First-principles data

beta-Si3N4, (O_N + P_Si) complex, charge -1, spin 1/2, on the N site with 3 Si at a mean 1.73 Å, about C1 symmetry, nucleus: N with 2 Si at 1.73 to 1.74 Å and 1 P at 1.76 Å, 1.76 Å from the atom with the most spin
functional: HSE
remark: this charge is never the stable one
isotropic hyperfine parameter A_iso of ¹⁴N: 0.82 MHz
nitrogen-14 anisotropic hyperfine parameter (A∥ − a)/2: 2.48 MHz
C_Q(¹⁴N): -2.87 MHz
asymmetry of the EFG tensor: 0.52
Voronoi spin population of the atom: 0.054 electrons
PAW-sphere s spin population of the atom: 0.001 electrons